Compound	Space group	System	Functional	Remark	Result
ordered WSi₀.₅Ge₀.₅	Cmmm, #65	-	LDA (VWN)	-	density of states within about 0.2 eV of the Fermi level 0.686 states/eV per atom; mean Fermi velocity 6.436 10⁵ m/s
ordered Ti₀.₂₅Zr₀.₇₅	P4/mmm, #123	on the lattice of TiTa3	WC	-	density of states within about 0.2 eV of the Fermi level 1.248 states/eV per atom; mean Fermi velocity 4.017 10⁵ m/s
tantalum titanium molybdenum phosphide Ta₂Ti₂MoP₅	P6̄m2, #187	-	LDA+SOC	-	density of states within about 0.2 eV of the Fermi level 0.781 states/eV per atom; largest spin moment on one atom 0.001 μB
Mn3FeAl4	P4/mmm	-	vdW-DF-C09	-	density of states within about 0.2 eV of the Fermi level 0.740 states/eV per atom; spin polarisation near the Fermi level -52.37 %; largest spin moment on one atom 2.053 μB
SnTiSe₂Te₂	P2/m, #10	-	rVV10	-	density of states within about 0.2 eV of the Fermi level 0.431 states/eV per atom; shear modulus (Hill average) 12.23 GPa; Young's modulus (Hill average) 32.45 GPa; Poisson's ratio (Hill average) 0.327
scandium sulfide Sc₂S	P4/nmm, #129	-	hybrid DFT (HSE06)	-	density of states within about 0.2 eV of the Fermi level 0.542 states/eV per atom
SrAg2Al	R3m	-	DFT (r2SCAN)	-	density of states within about 0.2 eV of the Fermi level 0.483 states/eV per atom; mean Fermi velocity 7.016 10⁵ m/s; Drude plasma energy (mean over directions) 5.665 eV; Drude plasma energy (in the basal plane) 6.749 eV; Drude plasma energy (along c) 2.278 eV; resistivity times mean free path, ρλ (mean over directions) 13.32 10⁻¹⁶ Ω m²
intermetallic KSr₄	R3̄m, #166	-	r2SCAN+SOC	-	density of states within about 0.2 eV of the Fermi level 1.210 states/eV per atom
intermetallic AgZr₂Au₃	P4/mmm, #123	-	r2SCAN-L	-	density of states within about 0.2 eV of the Fermi level 0.924 states/eV per atom
iridium boride IrB	Cmcm, #63	on the lattice of NiB	r2SCAN+rVV10+SOC	-	density of states within about 0.2 eV of the Fermi level 0.263 states/eV per atom; mean Fermi velocity 6.071 10⁵ m/s
intermetallic NiPdIn₄	P4/mmm, #123	-	rMS-RPBEl	-	density of states within about 0.2 eV of the Fermi level 0.426 states/eV per atom
intermetallic MgScCu₄	F4̄3m, #216	-	r2SCAN+SOC	-	density of states within about 0.2 eV of the Fermi level 0.488 states/eV per atom
Ta2Ru	P4/mmm	-	GAM	-	density of states within about 0.2 eV of the Fermi level 0.860 states/eV per atom
intermetallic AgAl₄	R3̄m, #166	-2% uniaxial strain along [11-20]	HSEsol	-	density of states within about 0.2 eV of the Fermi level 0.248 states/eV per atom; energy relative to the unstrained cell 3.276 meV/atom; uniaxial stress, positive in tension -2.654 GPa
La3CuAl3Si2	P-62m	-	LAK	-	density of states within about 0.2 eV of the Fermi level 0.485 states/eV per atom
niobium cobalt silicide NbCoSi	P6̄2m, #189	-	SCAN	doubtful: the average over energy may be far from the value at the Fermi level itself, and can even change the other way	density of states within about 0.2 eV of the Fermi level 0.744 states/eV per atom